DFT results

Crystal & Case & Method & Remark & ΔBE(Ta 4f7/2) vs. the substrate peak [eV] & Initial-state Ta 4f7/2 chemical shift referenced to the substrate signal [eV] & Final-state component of the Ta 4f7/2 CLS (referenced to the substrate line) [eV] \\
\hline
bare cubic TaN(100), distorted & surface Ta atom (bonded to 5 N, and to F of the adsorbate; 0.5 Å below the adsorbate-free surface's top heavy atom; one of 2 alike) beside reacted XeF2 (split into Xe (on Ta) and 2 × F (on Ta)), coverage 0.65 per nm² & r²SCAN ΔSCF on r²SCAN+rVV10 geometries & its lab check passed, but had no case like this; the thin slab distorts; the surface is metastable, as it has a lower form; the slab is probably too thin, so it may be 0.4 eV off; other products may be lower & 0.31 & 0.15 & 0.16 \\